[HSEsol] hexagonal ordered W₀.₅Mo₀.₅Te₂ [No. 187], P(Te) defect (next to 3 W), substituted fraction x = 1/16 (remark: doubtful): net spin magnetization integrated over the cell = 0.500 μB, max. atomic spin moment ms = 0.108 μB
[PBE] hexagonal AgIn₃ [No. 194]: density of electronic states g(E) within roughly 0.4 eV on either side of the Fermi level = 0.413 states/eV per atom
[AM05] trigonal ordered Mg₀.₅Zn₀.₅O [No. 156], neutral Cuᵢ defect, 36-atom supercell, elemental reference states (remark: doubtful: it includes the strain energy of another functional's geometry): defect formation enthalpy ΔHf = 4.27 eV
[PBEsol] tetragonal BaSrHfTiO₆ [No. 82] (remark: doubtful): harmonic mean of the directional hole effective masses = 1.295 m0